Computed values

formula, symmetry, method, formation energy [eV per atom]
CsTaOBrF3, "P1, triclinic", rVV10, -2.92
Sr3SnO4, "Amm2, orthorhombic", SevenNet-0 (machine-learned potential), -2.37
MgLaPt2Al2, "P-3m1, trigonal", MACE-MPA-0 (machine-learned potential), -0.97
ZrFe3Co2, Imm2, r2SCAN-L, -0.16